First-principles data

DFT (r2SCAN) run on Pt6Ni5Si (C2/m), Ag substituting for Ni (site 3 of 3), 1 in 15 (remark: doubtful) finished: density of states within about 0.4 eV of the Fermi level = 0.761 states/eV per atom, net spin moment of the cell = 16.57 μB
TM run on MgTi4InC2 (P-6m2) finished: density of states within about 0.4 eV of the Fermi level = 0.585 states/eV per atom